{"formula": "ZrTi2Pt9", "sg": "P4/mmm", "case": "Ta substituting for Ti, 1 in 4", "xc": "DFT-r2SCAN", "energy of substitution [eV]": 1.18}
{"formula": "monoclinic Fe3Pt2Pd", "sg": "P2/m, no. 10", "xc": "EAM (force field)", "bulk modulus [GPa]": 201}